DFT results

Task: estimate the optB88-vdW result for ScGa2AlN4 in P-4m2, No. 115 (-3% (110) biaxial strain, out-of-plane dimension fixed).
Answer: strain energy 27.08 meV per atom and average in-plane normal stress (+ tensile, − compressive) -12.54 GPa